According to LAK on r2SCAN geometries, an H on metal at an O vacancy holding two H (charge +2) in amorphous Ga-Zn oxide (Ga:Zn = 1:5) (remark: such values missed their lab check, which had only other elements; a learned potential made the glass; some sites include a lasting rearrangement of the glass) has a mean magnitude of the ²H quadrupolar coupling constant C_Q over 7 sites of 0.058 MHz, a lowest absolute value of C_Q(²H) across 7 sites of 0.040 MHz, a highest absolute value of C_Q(²H) across 7 sites of 0.075 MHz, a ²H NQCC (C_Q) magnitude scatter (1σ, N = 7 sites) of 0.014 MHz, a mean magnitude of the nuclear quadrupole coupling constant C_Q of ²H over the 4 sites bonded to 1 Ga and 1 Zn of 0.069 MHz and a ²H quadrupole coupling constant magnitude C_Q averaged over the 3 sites where the ²H bonds to 2 Zn of 0.044 MHz. According to r2SCAN, a hydroxyl's H at interstitial H (charge +1) in glassy InGaZnO<sub>4</sub> (remark: such values missed their lab check, which had only other elements; a learned potential made the glass; some sites aren't minima in HSE06; some sites include a lasting rearrangement of the glass) has a mean magnitude of the ²H quadrupolar coupling constant C_Q over 66 sites of 0.240 MHz, a lowest absolute value of C_Q(²H) across 66 sites of 0.117 MHz, a highest absolute value of C_Q(²H) across 66 sites of 0.311 MHz and a ²H NQCC (C_Q) magnitude scatter (1σ, N = 66 sites) of 0.040 MHz.